Simulation summary

| Compound | Space group | Case | Method | Result |
|---|---|---|---|---|
| trigonal InGaBAs<sub>3</sub> | P3m1 | - | DFT (PBE) | atomic volume 22.3 A^3/atom |
| trigonal ordered In<sub>0.625</sub>Al<sub>0.375</sub>N | P3m1 | +1.6% (0001) biaxial strain | DFT (PBE) | (0001) out-of-plane strain -0.968 % |